DFT results

crystal & symmetry & method & calculated smallest direct gap [eV] & lab value \\
\hline
theta-alumina & C2/m, No. 12 & HSE06@PBE & 6.518 & Al2O3 (α, R-3c): band gap = 8.7 eV (single crystal) \\